{"formula": "a-InGaZnO₄ cooled at a rate of 3 × 10¹² K/s", "case": "Ga atom (bonded to 4 O; to 5 O without the defect; 3.14 Å from the defect) at an O vacancy (charge 0; the missing O was bonded to 1 In, 1 Ga and 2 Zn; nearest metals Zn at 1.4 Å, Zn at 1.7 Å, In at 2.3 Å, Ga at 2.7 Å and Ga at 3.1 Å)", "xc": "r²SCAN", "remark": "not checked against measurements; a learned potential made the glass; includes a lasting rearrangement of the glass; with the core hole its sign may differ", "initial-state Ga 1s binding-energy shift (relative to its element's mean in the defect-free film) [eV]": 0.30, "initial-state Ga 1s binding-energy shift (relative to the same atom without the defect) [eV]": 0.27}